DFT results

Task: estimate the MS2 result for Zr3Ru [Pm-3n].
Answer: calculated E_gap 0.00 eV

Q: What does LDA give for NaIn₃Sb₂Te₂ [P4̄m2] (fixed AgIn₃Sb₂Te₂ cell) (remark: doubtful: the gap is so narrow that the bands may be crossed or inverted)?
A: The calculated E_gap is 0.14 eV.